Computed values

r²SCAN predicts that CMn₂ (P3̄1m) has a calculated energy band gap of 0.00 eV. HSE06 predicts that ordered CoI₀.₇₅Br₂.₂₅ (P1) has a calculated energy band gap of 2.48 eV. PBE0 gives F₆PoRb₂ (Fm3̄m) a calculated energy band gap of 7.04 eV. HSEsol gives vacancy-ordered double perovskite Rb2PdCl6 (Fm-3m) a calculated energy band gap of 2.49 eV. GW (G0W0 from r2SCAN) gives B₂O₄Zn (I4̄) a calculated energy band gap of 8.19 eV. r2SCANh predicts that cotunnite-type CaH₂ (Pnma) has a calculated energy band gap of 4.15 eV. HSE06 predicts that FHO₅Si₃ (Ama2) has a calculated energy band gap of 7.96 eV. r²SCAN gives In₅NiPd₄ (P4/mmm) a calculated energy band gap of 0.00 eV. GGA-PBE predicts that pyrite-type N₂Si has a calculated energy band gap of 5.05 eV. HSE06 predicts that FLa₂NO₂ (C2/m) has a calculated energy band gap of 1.45 eV. HSE06 gives AgBaF₄ (I4/mcm) a calculated energy band gap of 3.08 eV. HSE06 predicts that Na3HfF7 (Fmm2) has a calculated energy band gap of 8.56 eV. GGA-PBE gives Pt₃Yb (Pm3̄m) a calculated energy band gap of 0.00 eV. HSE06 gives BrCl₂IZr₂ (Pm) a calculated energy band gap of 1.17 eV. r²SCAN gives Cs2YSb2 (Immm) a calculated energy band gap of 0.27 eV. r²SCAN predicts that Al₄NiSc₂Si₂ (I4/mmm) has a calculated energy band gap of 0.00 eV.